[PBEsol] Bi2InO4Sc3 in Amm2, orthorhombic: bulk elastic modulus = 70 GPa
[PBEsol+DMFT] HfSe2Te2Ti in Pm, monoclinic: largest persistent d-electron local moment in the paramagnet = 0.107 μB, largest instantaneous d-electron local moment = 1.502 μB, quasiparticle mass enhancement = 1.121